Hf2ZrNbN4 in P-6m2, Pb substituting for Zr, 1 in 4 by HSEsol -> near-Fermi-level density of states (DOS, window half-width ≈ 0.4 eV) 0.248 states/eV per atom
LaHfAu₂Ga₂ in Amm2, V_Ga[0] center, 24-atom supercell, elemental reference states by DFT (PBEsol) -> formation enthalpy 2.30 eV